DFT results

Hg2MoO4·H2O (P21); r²SCAN; mass density 6.16 g cm⁻³; decomposition energy (negative if stable) 32 meV atom⁻¹; cohesive energy per atom 3.79 eV/atom
ThNCl (P4/nmm); r2SCAN+D4; mass density 8.07 g cm⁻³; decomposition energy (negative if stable) -323 meV atom⁻¹
YSiB (Imma); r²SCAN; mass density 4.71 g cm⁻³; cohesive energy per atom 5.58 eV/atom; electronic DOS g(EF) 0.164 per eV per atom
LaAg2Al3 (P6/mmm); PBE; mass density 5.97 g cm⁻³; decomposition energy (negative if stable) -15 meV atom⁻¹; cohesive energy per atom 3.65 eV/atom; electronic DOS g(EF) 0.33 per eV per atom
HfTiMo (Cmcm); r²SCAN; mass density 9.91 g cm⁻³; decomposition energy (negative if stable) 57 meV atom⁻¹; cohesive energy per atom 5.59 eV/atom; electronic DOS g(EF) 1.05 per eV per atom
HfTeSe (P3m1); r2SCAN+D4; mass density 7.44 g cm⁻³; decomposition energy (negative if stable) 8 meV atom⁻¹
K2AgBi (Cmcm); r2SCAN+rVV10; mass density 4.72 g cm⁻³; decomposition energy (negative if stable) -17 meV atom⁻¹; cohesive energy per atom 2.29 eV/atom
Ir2FeAl (Fm-3m); r²SCAN; mass density 14.34 g cm⁻³; cohesive energy per atom 6.24 eV/atom; electronic DOS g(EF) 0.50 per eV per atom
LaBi2O3 (P-3m1); r2SCAN+rVV10; mass density 8.09 g cm⁻³; decomposition energy (negative if stable) 67 meV atom⁻¹; cohesive energy per atom 5.06 eV/atom
MnP-type RhSb; r2SCAN+rVV10; mass density 10.13 g cm⁻³; decomposition energy (negative if stable) -76 meV atom⁻¹; cohesive energy per atom 4.84 eV/atom; electronic DOS g(EF) 0.36 per eV per atom; vs measured: density 10.27 g/cm³ (X-ray)
EuNbN2 (R-3m); r²SCAN; mass density 8.84 g cm⁻³; decomposition energy (negative if stable) 6 meV atom⁻¹; cohesive energy per atom 5.89 eV/atom; electronic DOS g(EF) 0.50 per eV per atom
Mg5HgGa3Al (P4mm); r²SCAN; mass density 4.87 g cm⁻³; decomposition energy (negative if stable) 70 meV atom⁻¹; cohesive energy per atom 2.21 eV/atom; electronic DOS g(EF) 0.33 per eV per atom
H2O (I41md); r2SCAN+D4; mass density 1.00 g cm⁻³; decomposition energy (negative if stable) -347 meV atom⁻¹; vs measured: H2O (ice Ih, P63/mmc): density 0.92 g/cm³ (273 K)
Cu2ZnSiSe4 (Pmn21); r²SCAN; mass density 5.27 g cm⁻³; decomposition energy (negative if stable) 4 meV atom⁻¹; cohesive energy per atom 3.49 eV/atom; vs measured: density 5.25 g/cm³
GaSiP3 (Pnma); r²SCAN; mass density 3.15 g cm⁻³; decomposition energy (negative if stable) 74 meV atom⁻¹; cohesive energy per atom 3.76 eV/atom; electronic DOS g(EF) 0.07 per eV per atom
GdCo2NiB2 (Cmmm); r²SCAN; mass density 8.98 g cm⁻³; decomposition energy (negative if stable) 38 meV atom⁻¹; cohesive energy per atom 5.49 eV/atom; electronic DOS g(EF) 0.25 per eV per atom